DFT results

Task: estimate the DFT-r2SCAN result for NaPd3InSn (P3m1, No. 156).
Answer: theoretical density 7.83 g/cm³, E_compound − E_competing phases 14 meV per atom, cohesive energy per atom 3.66 eV/atom and total density of states (TDOS) at E_F 0.25 per eV per atom

Task: estimate the DFT-r2SCAN result for YGa7N8 (Cm, No. 8).
Answer: theoretical density 5.89 g/cm³, E_compound − E_competing phases 118 meV per atom and cohesive energy per atom 4.59 eV/atom

Task: estimate the r2SCAN+rVV10 result for Na6LiBa2 (C2/m, No. 12).
Answer: theoretical density 1.85 g/cm³, E_compound − E_competing phases 16 meV per atom, cohesive energy per atom 1.42 eV/atom and total density of states (TDOS) at E_F 0.59 per eV per atom

Q: What does DFT-r2SCAN give for HgCd2Se3 (Cc, No. 9)?
A: The theoretical density is 6.31 g/cm³, the E_compound − E_competing phases is 6 meV per atom and the cohesive energy per atom is 2.29 eV/atom.

Q: What does r2SCAN+rVV10 give for (H3O)4HfOsF12 (P-1, No. 2)?
A: The theoretical density is 3.80 g/cm³, the E_compound − E_competing phases is 35 meV per atom and the cohesive energy per atom is 4.07 eV/atom.

Task: estimate the DFT-r2SCAN result for V2WRe (Fm-3m, No. 225).
Answer: theoretical density 13.92 g/cm³, E_compound − E_competing phases 15 meV per atom, cohesive energy per atom 6.51 eV/atom and total density of states (TDOS) at E_F 0.43 per eV per atom

Q: What does DFT-r2SCAN give for AuAsO4 (C2/c, No. 15)?
A: The theoretical density is 6.06 g/cm³, the E_compound − E_competing phases is -45 meV per atom and the cohesive energy per atom is 3.75 eV/atom.

Q: What does DFT-r2SCAN give for PaCo3 (Pm-3m, No. 221)?
A: The theoretical density is 12.50 g/cm³, the E_compound − E_competing phases is 34 meV per atom, the cohesive energy per atom is 5.28 eV/atom and the total density of states (TDOS) at E_F is 0.55 per eV per atom.

Q: What does r2SCAN+rVV10 give for In7VSe20 (P1, No. 1)?
A: The theoretical density is 5.15 g/cm³, the E_compound − E_competing phases is 64 meV per atom and the cohesive energy per atom is 3.22 eV/atom.

Q: What does r2SCAN+rVV10 give for Nb3Sb5O15 (Pnc2, No. 30)?
A: The theoretical density is 5.64 g/cm³, the E_compound − E_competing phases is 59 meV per atom and the cohesive energy per atom is 5.44 eV/atom.

Q: What does DFT-r2SCAN give for RuZn6 (Fm-3m, No. 225)?
A: The theoretical density is 7.85 g/cm³, the E_compound − E_competing phases is -36 meV per atom, the cohesive energy per atom is 2.31 eV/atom and the total density of states (TDOS) at E_F is 0.41 per eV per atom.

Q: What does DFT-r2SCAN give for TaZn2 (P63/mmc, No. 194)?
A: The theoretical density is 11.86 g/cm³, the E_compound − E_competing phases is -32 meV per atom, the cohesive energy per atom is 3.76 eV/atom and the total density of states (TDOS) at E_F is 0.32 per eV per atom.